RuSrO3 (Imma) by DFT (r2SCAN) -> crystal density 6.477 g/cm^3, mean nearest-neighbour distance 2.085 Å, unit-cell edge length a 5.527 Å, b-axis length 7.814 Å, lattice parameter c 5.621 Å, mean bond length between the Ru site and its 6 nearest neighbours 1.987 Å; vs measured: RuSrO3 (orthorhombic, Pnma): density = 6.484 g/cm³
Rh3Ti5 (P4/mmm) by PET-OMat-S (machine-learned potential) -> bulk modulus B_0 158 GPa